- rhombohedral CdGaAsS (R3m): DFT (r2SCAN) (remark: without LO-TO splitting) top optical phonon 312 cm-1
- monoclinic CoHC$_{5}$O$_{4}$ (C2/m): DFT (r2SCAN) (remark: has imaginary modes; without LO-TO splitting) top optical phonon 3219 cm-1
- tetragonal V$_{2}$Co$_{2}$GaSb (I$\bar{4}$2d): DFT (r2SCAN) (remark: without LO-TO splitting) top optical phonon 305 cm-1
- triclinic CaAg$_{2}$ZnF$_{8}$ (P$\bar{1}$): DFT (r2SCAN) (remark: without LO-TO splitting) top optical phonon 486 cm-1
- monoclinic Au$_{3}$O$_{4}$ (P2$_{1}$/c): DFT (r2SCAN) (remark: without LO-TO splitting) top optical phonon 584 cm-1
- monoclinic TaS$_{5}$ (P2$_{1}$/m): r²SCAN+rVV10 (remark: has imaginary modes; without LO-TO splitting) top optical phonon 531 cm-1
- CsCuO (Cmcm): r²SCAN+rVV10 (remark: without LO-TO splitting) top optical phonon 633 cm-1
- rhombohedral NaErS$_{2}$ (R$\bar{3}$m): DFT (r2SCAN) (remark: without LO-TO splitting) top optical phonon 285 cm-1